Computed values

DFT-r2SCAN predicts that the P21/c monoclinic phase of ZrO2 with Sm dopants at 18.8% of cation sites and charge-neutralizing O vacancies at 4.69% of sites (relaxed lattice parameters and positions (zero stress), one Zr26Sm6O61 SQS, no configurational averaging) (remark: not checked against measurements; the polar phase is strongly distorted) has a total energy relative to the ferroelectric orthorhombic phase (Pca21) of -1.8 meV per formula unit.